Calculated properties

Ni2Pd3Cu (space group P4/mmm)
functional: r²SCAN
volumetric mass density: 10.6 g/cm³